Task: estimate the HISS result for an O vacancy with added Cl near the interface of SiO2 on Si0.75Ge0.25(001) strained to Si (0.3 Å into the Si0.75Ge0.25 from interface 1) (remark: one site in one model; a metastable level in HSE06; the same calculation in HSE06 missed its lab check).
Answer: transition level above valence band of Si0.75Ge0.25 (+1/0) 1.13 eV and transition level above valence band of Si0.75Ge0.25 (0/-1) 1.15 eV